First-principles data

| formula | space group | system | functional | ordering energy from a machine-learning potential, with cells relaxed by the potential rather than by DFT [meV atom⁻¹] |
|---|---|---|---|---|
| Na4AlGe | P4/nmm | pair: Al Ge | a learned potential, in random cells that it relaxed and DFT didn't | 91 |